Computed values

* LaYHf2O7 (Imma), +1% biaxial strain in the (100) plane, other dimensions held: GGA-PBEsol average nearest-neighbour interatomic distance 2.128 Å, d_min(O–first shell) 2.062 Å, longest O–X distance (X = first-shell neighbor) 2.368 Å
* NbMoSe2Te2, sheet, -3% biaxial strain in its plane: GGA-PBE DOS within ~0.2 eV of E_F 0.466 states/eV per atom, total energy per atom referenced to zero strain 15.23 meV per atom, average in-plane stress σ_2D (+ tensile, − compressive) -2.421 N/m